Crystal, Space group, Method, Average electron effective mass [mₑ]
CaSnCl4, C2/m, r²SCAN+rVV10, 0.86